r2SCAN predicts that LaMgAl11O19 (P63mc) has an average volume per atom of 9.3 Å³/atom.